* Mg₅CuO₆ in C2/m, Fe_Cu, site fraction 1/4: r2SCAN+rVV10 substitution energy -1.53 eV
* CoNiAl₆ in P-6m2, Fe_Ni, site fraction 1/4: vdW-DF (remark: doubtful: it includes the strain energy of another functional's geometry) substitution energy -0.63 eV
* Hf3Co2Cu in P4/mmm, Pd substituting for Cu, 1 in 4: DFT (PBEsol) (remark: doubtful: the cells may be in different spin or electronic states, so their differences needn't come from the stated change) substitution energy -0.95 eV
* InGa5AlAs7 in Cm, Se substituting for As (site 7 of 7), 1 in 21: DFT (PBEsol) (remark: doubtful) substitution energy 0.35 eV
* Mg4La2RhAg in Amm2, K substituting for La (13-fold site), 1 in 8: DFT (r2SCAN) substitution energy 1.47 eV
* VPt3S2Se6, Bi substituting for S (next to 3 Pt) in a sheet, 1 in 6: r2SCAN+D3(BJ) (remark: doubtful: it includes the strain energy of another functional's geometry) substitution energy 1.12 eV
* La₂BiO₂ in I4/mmm, Sc_La, site fraction 1/10: DFT (PBEsol) substitution energy 0.53 eV
* CdGe₂O₅ in P-1, Au_Cd, site fraction 1/4: DFT (PBEsol) substitution energy 3.76 eV
* W₄Se₃Te₅ in P3m1, I_Te (site 3 of 5), site fraction 1/15: hybrid DFT (HSE06) (remark: doubtful: it includes the strain energy of another functional's geometry) substitution energy 1.75 eV
* Sb₂AsS₂ in C2/m, Mo_Sb (3-fold site), site fraction 1/12: r2SCAN+rVV10 substitution energy 1.32 eV
* dipotassium cyanamide in C2/m, Ba_K, site fraction 1/14: DFT (r2SCAN) substitution energy 1.04 eV
* Ba₂GeAs₂ in P2₁/c, Si_As (site 2 of 2), site fraction 1/16: DFT (r2SCAN) substitution energy 2.18 eV
* tritin tetraoxide in P2₁/c, Hf_Sn (6-fold site), site fraction 1/12: r2SCAN+rVV10 (remark: doubtful) substitution energy -5.39 eV
* Ga₂AlAsSe₃ in Cm, Ge_Al, site fraction 1/6: DFT (PBEsol) (remark: doubtful) substitution energy 1.95 eV
* CrAu8 in I4/mmm, Pd substituting for Au (next to 10 Au and 2 Cr), 1 in 24: PET-OMat-S (machine-learned potential) substitution energy -0.34 eV
* molybdenum diphosphide in Cmc2₁, Se_Mo, site fraction 1/12: r2SCAN+SOC (remark: doubtful: it includes the strain energy of another functional's geometry) substitution energy 4.66 eV
* Ca₂Ag₄Zn₃Al in C222, Li_Zn (8-fold site), site fraction 1/9: DFT (PBEsol) substitution energy -0.03 eV
* cobalt distannide in I4/mcm, Ir_Co, site fraction 1/8: hybrid DFT (HSE06) substitution energy -1.45 eV
* CsKSb₃ in Fmmm, Sr_K, site fraction 1/6: DFT (PBEsol) substitution energy -1.04 eV
* RbSb₂Se₄ in P-1, As_Se (site 3 of 4), site fraction 1/24: SevenNet-l3i5+D3(BJ) (machine-learned potential) (remark: doubtful: it relaxed to a cell whose proportions differ from the given one's by over 8%) substitution energy 1.27 eV
* AgCuAsO₄ in I-4, Pb_Ag, site fraction 1/4: hybrid DFT (HSE06) (remark: doubtful: it relaxed to a cell whose proportions differ from the given one's by over 8%) substitution energy -0.59 eV
* ScVFe₄ in F-43m, Ta_Sc, site fraction 1/4: MACE-MPA-0 (machine-learned potential) substitution energy 0.35 eV
* 2H-CuAlO2 in P63/mmc, no. 194, B dopant on a Cu site, 1 in every 8 substituted: MACE-MPA-0 (machine-learned potential) substitution energy 2.09 eV
* AlB2-type hafnium diboride, Na_Hf, site fraction 1/8: OFR2 (remark: doubtful: it includes the strain energy of another functional's geometry) substitution energy 4.34 eV